DFT results

Crystal	Case	Theory	Remark	E_seg^FS (substitutional site in bulk W → as-cleaved surface site, negative = bound) [eV]
fluorine solute at the Σ9 (114)[1-10] coincidence-site-lattice symmetric tilt boundary in bcc tungsten	one impurity atom per 0.85 nm²	DFT-r2SCAN	not checked against measurements	-7.29